First-principles data

DFT-PBEsol predicts that Cu5PdSn2 in I4/mmm has a formation energy from the elements of -0.1 eV atom⁻¹.

RS-DDH predicts that ScTaO4 in Cmc21, #36 has a computed minimum direct energy gap of 5.786 eV.

DFT-r2SCAN gives Cu2Ag in Cmcm, #63 (on the lattice of Cu2In) an electronic density of states near the Fermi level (within about 0.2 eV) of 0.307 states/eV per atom, an orientationally averaged unscreened plasma frequency of 7.662 eV and a ρ × λ (directional average) of 9.067 10⁻¹⁶ Ω m².

SOGGA predicts that MgAuIn in F-43m, #216 has a formation energy from the elements of -0.4 eV atom⁻¹.

DFT-PBEsol gives MgCdZnS3 in P1, #1 a formation energy from the elements of -1.0 eV atom⁻¹.

DFT-r2SCAN gives NbW in Fd-3m, #227 (-1% uniaxial strain along [001]) an electronic density of states near the Fermi level (within about 0.2 eV) of 0.637 states/eV per atom, a ⟨vF⟩ of 7.369 10⁵ m/s, an energy difference ΔE with respect to the unstrained lattice of 1.525 meV atom⁻¹ and a uniaxial stress (tension positive) of -2.935 GPa.

PBE0 predicts that Y3LiAl2 in P4/mmm has a cell volume per atom of 24 Å^3/atom.

DFT-HSE06 predicts that SnSi7 in R3 (+4.5% biaxial strain in the (0001) plane) has a computed band gap Eg of 0.0 eV.

DFT (LDA) gives AlBPSb in P3m1, #156 (+2% biaxial strain in the (0001) plane, other dimensions held) a computed band gap Eg of 0.8 eV.

DFT-r2SCAN gives wurtzite-derived Mg2SbN3 in Cmc21 (-0.8% uniaxial strain along [001]) an a-axis length of 10.28 angstrom, a b of 5.905 angstrom, a c of 5.314 angstrom, a mass per unit volume of 4.374 g/cm³, an average nearest-neighbour interatomic distance of 2.007 angstrom and a shortest N–neighbor distance in the first coordination shell of 1.955 angstrom.

DFT-r2SCAN gives Sr3Ca3GeS8 in R-3m a mass per unit volume of 3.043 g/cm³, an average nearest-neighbour interatomic distance of 2.701 angstrom, an a-axis length of 8.121 angstrom, a c of 20.41 angstrom and an average of the 6 shortest interatomic distances from the Ge site of 2.493 angstrom.

DFT-HSE06 gives Ta2CoAl3 in R-3m a computed band gap Eg of 0.0 eV.

DFT (LDA) gives Ga2SeSTe in Cc, #9 a directionally averaged hole effective mass (harmonic mean) of 0.397 m0 and a Ga2Se2Te–Ga2S2Te mixing energy (I41md endmembers as reference) of 0.045 meV atom⁻¹.

DFT-HSE06 predicts that BaPtS6 in P-1 has a computed band gap Eg of 2.3 eV.

DFT-PBEsol gives AuInPd2 in P4/mmm, #123 (remark: doubtful) a ⟨vF⟩ of 8.208 10⁵ m/s.

rev-vdW-DF2 gives ZrS2 in P63mc, #186 (-4.5% biaxial strain in the (0001) plane) a cell volume per atom of 21 Å^3/atom.

PET-MAD-S 1.6 (machine-learned potential) predicts that CsBi2F7 in Cmmm, #65 (+0.75% uniaxial strain along [001]) has a cell volume per atom of 20 Å^3/atom.

PET-OMat-S (machine-learned potential) predicts that Nb5TiCN5 in P3m1, #156 has a VRH shear modulus G of 187.8 GPa, a Young's modulus (Voigt–Reuss–Hill average) of 463.9 GPa, a c11 of 529.9 GPa, a c12 of 162.4 GPa, a c13 of 139.3 GPa and a c33 of 700.9 GPa.

DFT-PBEsol predicts that TiPdGe in F-43m has an optical birefringence (extraordinary minus ordinary) of 0.000.

PET-OMAD-S (machine-learned potential) gives WMoPt2Al4 in Pmmm, #47 a lowest Γ-point phonon frequency excluding acoustic modes (imaginary reported as negative) of 86.99 cm-1.

DFT-PBEsol predicts that Zr3NbSi4 in Pm, #6 (remark: without LO-TO splitting) has a highest Γ-point phonon frequency of 420 cm-1.

DFT-r2SCAN gives LaCuS2 in P3m1 (at 2 GPa) a low-frequency dielectric constant of 14.

DFT (LDA) gives TiSiO4 in C2221, #20 (on the lattice of SnSiO4) a computed band gap Eg of 4.0 eV.

DFT-r2SCAN predicts that Ta8Ir in I4/mmm (on the lattice of V8Ir) has an electronic density of states near the Fermi level (within about 0.2 eV) of 0.508 states/eV per atom.